First-principles data

crystal & space group & method & result \\
\hline
CsNiP3O9 & R3 & r2SCAN+U shifted to the HSE06 gap & refractive index at long wavelengths 1.54; electronic permittivity 2.39; refractive index at 589 nm 1.56; birefringence at long wavelengths 0.019; birefringence at 589 nm 0.021; Abbe number 73 \\
monoclinic Li$_4$O$_6$RhZr & C2 & r2SCAN shifted to the HSE06 gap & refractive index at long wavelengths 2.29; electronic permittivity 5.23; refractive index at 589 nm 2.23; birefringence at long wavelengths 0.288; birefringence at 589 nm 1.059; onset of direct absorption at 1 per μm 1.80 eV \\